First-principles data

## amorphous In-Ga-Zn oxide (In:Ga:Zn = 2:1:3)
r2SCAN meta-GGA results
remark: a learned potential made the glass; sensitive to soft modes
ionic part of the static dielectric constant: 10.5

## (101) face of low cristobalite (SiO₂), initially with 4.9 surface F atoms/nm², following HF uptake of 0.6 molecules/nm², removal of one surface atom as SiF4(g), lateral cell area of 1.63 nm²
RPBE//r2SCAN+rVV10 results
remark: not checked against measurements; a rebuilt layer, which a real surface needn't reach; an upper bound
energy cost of removal at the easiest site found, with any ligands abstracted from the surface: 3.84 eV

## gaseous TeMe(SiH3), name: methyl(silyl)tellurium
binary-encounter-Bethe (BEB) theory on Hartree-Fock orbitals with an ωB97M-V threshold results
remark: not checked against measurements
Maxwellian electron-impact ionization rate coefficient at Te = 2 eV: 8.6e-16 m³/s
Maxwellian electron-impact ionization rate coefficient at Te = 3 eV: 5.2e-15 m³/s
Maxwellian electron-impact ionization rate coefficient at Te = 5 eV: 2.6e-14 m³/s
Maxwellian electron-impact ionization rate coefficient at Te = 10 eV: 1.1e-13 m³/s

## clean (111) surface of copper, reaction Ru(dmbd)(CO)3 → Ru(dmbd)(CO)2* + CO* (Ru(dmbd)(CO)3 = tricarbonyl(2,3-dimethylbutadiene)ruthenium) at a full inhibitor layer of ethanol (bound by EtOH → C2H5O* + ½ H2; 4.7 per nm²), less one molecule per cell,, lateral cell area: 1.48 nm²
r2SCAN+rVV10 results
remark: not checked against measurements; an unconfirmed saddle; the inhibitors move aside, over an unknown barrier; the top may be a constrained point on the way into the layer
ETS relative to the separated reactants: -0.24 eV
activation energy from the adsorbed state: 0.49 eV

## amorphous InGaZnO_x (In/Ga/Zn molar ratio 3/1/2), O atom (neighbours Ga at 1.85 Å (which has 3 O), Zn at 1.99 Å (4 O), In at 2.22 Å (6 O); 2.9 Å from the defect) at an O vacancy holding one H (charge 0; as H on metal; the missing O was bonded to 3 In and 1 Ga; nearest metals Zn at 1.7 Å, Ga at 1.8 Å, In at 2.5 Å, Zn at 2.9 Å and Zn at 3.5 Å)
LAK on r2SCAN geometries results
remark: a learned potential made the glass; this form is never the stable one in HSE06
integrated s spin density within the atom's PAW sphere: 0.006 electrons
np↑ − np↓ within the atomic PAW sphere: 0.055 electrons

## ZnO (P63mc) with Al on 6.25% of the Zn sites (2.6×10²¹ cm⁻³), periodic array of neutral dopants, at the undoped r2SCAN lattice, no spin-orbit coupling
r2SCAN meta-GGA results
remark: the same calculation in HSE06 missed its lab check
band-filling shift of the absorption edge for as many electrons in the rigid bands of the dopant-free host: 1.998 eV
optical effective mass of the undoped host in the rigid-band approximation at the same electron concentration: 0.584 m₀
unscreened plasmon energy of the undoped host at matched electron density in the rigid-band approximation (RBA): 2.50 eV

## Bi solute at the Cu(111)∥BLG coincidence-lattice interface, 0.66 nm² per solute atom, 12:13 coincidence of surface unit cells, 16.1° in-plane rotation, strain in graphene of -1.5% and -1.5%
rev-vdW-DF2 results
remark: the same calculation in r2SCAN missed its lab check; an idealized interface, with no sites tried inside the graphene
change in ideal work of separation per segregant atom, Rice-Wang thermodynamic model, segregant on the Cu fracture surface (negative if embrittling): -0.49 eV

## the gas-phase reaction GaH2(nPr) → GaH3 + propene
ωB97M-V//PBE0-D3(BJ) results
remark: this method missed its lab check
single-step barrier height in enthalpy at 298 K: 124.0 kJ/mol
single-step Gibbs free energy barrier at 298 K and 1 bar: 129 kJ/mol
single-step Gibbs free energy barrier at 500 K and 1 bar: 132 kJ/mol
single-step Gibbs free energy barrier at 700 K and 1 bar: 135 kJ/mol

## gas-phase DEA pathway from SO₂(OH) to the fragment anion OH⁻ and its neutral counterpart SO₂
CCSD(T)//ωB97X-D3(BJ) results
remark: not checked against measurements
thermochemical threshold at 0 K: -0.71 eV

## clean (110) surface of tungsten, reaction SiH3(NSi2H6) → SiH2(NSi2H6)* + H* at a full inhibitor layer of aniline (bound by aniline → C6H6N* + ½ H2; 2.0 per nm²), lateral cell area 1.48 nm², under 10 Pa of gas
transition-state theory on optB88-vdW//r2SCAN+rVV10 results
remark: not checked against measurements; from a constrained structure, not a true saddle; other bonds change too; with estimated vibrations
log10 of the net rate per site in s⁻¹ at 150 °C, ignoring competing reactions: 4.4
log10 of the net rate per site in s⁻¹ at 250 °C, ignoring competing reactions: 4.3
log10 of the net rate per site in s⁻¹ at 350 °C, ignoring competing reactions: 4.3

## Si₃₆N₂₂C₂₈H₅₄ model of a-SiCN:H at 39 at% H, reaction Si-N + HCl → Si-Cl + H-N of one molecule with one Si-N bond, at one 1.79 Å bond picked for a low product and as typical, with the attacked Si bonded to 4 N, and the leaving N to 3 Si at angles of 112° and 127° to the bond
r2SCAN+rVV10 results
remark: this method missed its lab check on reaction energies; the glass is a bond-switching model
Gibbs free energy of reaction at 25 °C with each gas at 1 bar: -1.10 eV
Gibbs free energy of reaction at 400 °C with each gas at 1 bar: -0.52 eV
Gibbs free energy of reaction at 900 °C with each gas at 1 bar: 0.23 eV

## the gas-phase dissociative ionization e⁻ + SbMe2(NHMe) → SbMe2 + NHMe⁺ (rearranged) + 2 e⁻
PBE0-D3(BJ)//ωB97X-D3(BJ) results
remark: not checked against measurements
thermochemical threshold at 0 K: 8.48 eV

## HfO₂ on InP(001) with In termination, Hf atom (bonded to 6 O at 2.01 to 2.25 Å; 1.8 Å into the amorphous HfO2 from the interface) in a stack
HSE06 ΔSCF results
remark: atoms' shifts narrowly missed their lab check; one small model of the interface; the frozen core made Hf's shifts 21% too large in test molecules
Hf 4f core-electron binding energy shift (ΔCEBE), with the a-HfO₂ interior average set to zero: 0.02 eV

## second transition state in the aqueous cleavage of the Si-N bond of SiH3-NHSiH3 (a cluster model of hydrogen-rich nitride or polysilazane) by water, 3 further explicit waters, in pure water, associative path; at this point: Si-O forms
ωB97M-V/SMD//B3LYP-D4 results
Wiberg bond index (WBI) for the Si-N bond to the departing group: 0.53
IAO atomic charge at the Si centre: 0.99 e
leaving N atom charge (IAO): -0.93 e
Wiberg bond index of the forming Si–O bond: 0.07

## the gas-phase dissociation SiMe(SH) → SiMe + SH
ωB97M-V//ωB97X-D3(BJ) results
remark: not checked against measurements
bond dissociation energy at 0 K: 3.85 eV

## monoclinic HfO₂, Feᵢ, charge -1, spin 1/2, about C1 symmetry, nucleus: Fe with 4 O at 1.95 to 2.20 Å and 5 Hf at 2.55 to 2.74 Å, part of the defect and with the most spin
r2SCAN on HSE06 geometries results
local spin population from Voronoi analysis: 1.419 electrons

## reaction of In(CH₃)₃ with N₂H₄ to form In(NH₂NH)(CH₃)₂ and CH₄ in the gas phase
r2SCAN-D4//ωB97X-D3(BJ) results
remark: the same calculation in ωB97M-V missed its lab check on activation energies
activation enthalpy at 298 K relative to the separated reactants on the singlet surface: 46.9 kJ/mol

## Si, Cd_Si, charge -1, spin 1/2, about Cs symmetry, nucleus: Cd with 4 Si at 2.48 to 2.61 Å, part of the defect, 2.61 Å from the atom with the most spin
HSE06 hybrid DFT results
remark: sensitive to the k-mesh
local spin population from Voronoi analysis: 0.124 electrons
PAW-sphere s spin population of the atom: -0.003 electrons
Np↑ − Np↓ in the atom's PAW sphere: 0.068 electrons
atomic d spin population ρd (PAW sphere): 0.015 electrons
Nf↑ − Nf↓ in the atom's PAW sphere: 0.001 electrons

## gas-phase silylation Ir(acac)(CO)2 + SiHCl3 → Ir(SiCl3)(CO)2 + Hacac, Hacac: acetylacetone (enol), acac: acetylacetonate
transition-state theory with Eckart tunneling on r2SCAN-D4//ωB97X-D3(BJ) results
remark: not checked against measurements
log₁₀ of the rate coefficient in cm³ molecule⁻¹ s⁻¹ at 100 °C in the high-pressure limit: -26.6
log₁₀ of the rate coefficient in cm³ molecule⁻¹ s⁻¹ at 200 °C in the high-pressure limit: -24.1
log₁₀ of the rate coefficient in cm³ molecule⁻¹ s⁻¹ at 300 °C in the high-pressure limit: -22.4
log₁₀ of the rate coefficient in cm³ molecule⁻¹ s⁻¹ at 400 °C in the high-pressure limit: -21.2

## Li_i in amorphous ZrSiO₄, +1 charge state, average over supercells
r2SCAN meta-GGA results
remark: not checked against measurements; a learned potential made the glass
migration barrier over 10 Å from the lowest-energy site: 1.05 eV

## gas-phase dissociation B(SMe)3⁻ → B(SMe)2 + SMe⁻
ωB97M-V//ωB97X-D3(BJ) results
remark: not checked against measurements; the ion is at best metastable
D(0 K): 2.11 eV

## the second transition state in the aqueous cleavage of the Ge-O bond of GeCl(OH)2-OGeH3 (a cluster model of GeO2) by HCl, 3 further explicit waters, etchant at 1 mol/L, its parts already together, associative path; at this point: H transfer
ωB97M-V/SMD//B3LYP-D4 results
Wiberg bond index (WBI) for the Ge-O bond to the departing group: 0.54
IAO atomic charge at the Ge centre: 1.46 e
leaving O atom charge (IAO): -0.84 e

## Cp overlayer on the mixed Al/Ni-terminated (110) face of NiAl, simulation cell of 1.64 nm² in the surface plane
r2SCAN+rVV10//rev-vdW-DF2 results
remark: not checked against measurements
average formation energy per adsorbate at a coverage of 5.5 nm⁻², relative to gas-phase CH₄ and H₂: 7.09 eV

## hydrolytic cleavage of the silicon–carbon bond of the low-k organosilicate model compound Si(CH₃)₂(OH)-CH₃ by H₃O⁺ in aqueous acid, 3 additional explicit water molecules, 1 M etchant, dissociative pathway
ωB97M-V/SMD//B3LYP-D4 results
remark: this method missed its lab check; in ωB97M-V/SMD it lies below a neighboring minimum, so is no barrier from that side; probably too high, as the hydronium must stay beside the bond
free energy of the hydrogen-transfer transition state TS2 with respect to the isolated reactants at 25 °C: 111.2 kJ/mol

## amorphous In-Zn mixed oxide with a molar In-to-Zn ratio of 1:2, In atom (bonded to 6 O; 3.23 Å from the defect) at interstitial H (charge -1; as H on metal; nearest metals Zn at 1.7 Å, Zn at 1.7 Å, Zn at 1.8 Å, Zn at 2.8 Å and In at 3.2 Å)
HSE06 on r2SCAN geometries results
remark: such values missed their lab check, which had only other elements; a learned potential made the glass; it may ionize in a larger cell; usually not the lowest form at this charge
¹¹⁵In C_Q: -94 MHz

## Ga1 Pt3 (I4/mcm), r²SCAN geometry
r2SCAN + Boltzmann transport with a constant mean free path results
remark: not checked against measurements; the lattice has imaginary phonons at 295 K in one or more functionals
three-axis-averaged transverse orbital Δρ/ρ(0) at Bℓ = 100 T nm (ℓ the mean free path): 1.4 %
three-axis-averaged transverse orbital Δρ/ρ(0) at Bℓ = 1000 T nm (ℓ the mean free path): 32 %
three-axis-averaged longitudinal orbital magnetoresistance at Bλ = 100 T·nm: 0.77 %
three-axis-averaged longitudinal orbital magnetoresistance at Bλ = 1000 T·nm: 18 %

## β-Si₃N₄, Auᵢ, charge -2, spin 1/2, about Cs symmetry, nucleus: Au with 4 Si at 2.54 to 2.68 Å and 7 N at 2.65 to 2.88 Å, part of the defect, 2.68 Å from the atom with the most spin
r2SCAN on HSE06 geometries results
remark: this charge is never the stable one
local spin population from Voronoi analysis: 0.084 electrons

## gaseous NbCl3
ωB97M-V//PBE0-D3(BJ) results
broken-symmetry (BS) singlet energy referenced to the triplet: 16.1 kJ/mol

## C1 Si1 (P6₃mc), 4H, (101̄0)[0001] shear, all other stress components relaxed
HSE06 on r2SCAN geometries results
remark: on a coarse k-mesh that may miss the band edges
energy gap Eg at the strain of maximum r2SCAN stress: 0.41 eV

## Ca1 Si2 (R3̄m), jump of one host Si atom into a neighboring Si vacancy, 3.87 Å hop between symmetry-equivalent Si sites (Wyckoff 6c, shortest bond Si–Si 2.43 Å), jump vector (0, 1, 0) in fractional coordinates
PBEsol + a wind-force scattering model results
remark: the same calculation in r2SCAN missed its lab check; the scattering model may not suit this case; may be far off, as the crystal has few carriers; the jump passes through an intermediate minimum
electromigration wind-force coefficient K, Z*_wind × ρ, with j parallel to the jump vector (negative = force in the direction of electron flow): -386 μΩ cm

## gaseous BMeF⁺, singlet, cation of: fluoro(methyl)boron
ωB97X-D3(BJ) results
zero-point energy EZP: 1.141 eV
lowest harmonic frequency: 327 cm⁻¹
highest harmonic frequency ω_max: 3122 cm⁻¹

## bare Ag(111), ordered monolayer of the carboxylic acid C5H10O2 (R-COOH → RCOO* + ½ H2, R = butyl), 5.56 molecules per nm², 2 per cell
rev-vdW-DF2 results
remark: this kind of calculation missed its lab check
height of the monolayer's topmost atom above that of the uncoated surface, excluding hydrogen atoms: 7.2 Å